Calculations on MgCu5Ga7 intermetallic in #44 with DFT (r2SCAN) yield an interband ε2 (3 eV) of 13 and an interband ε2 (5 eV) of 5.7.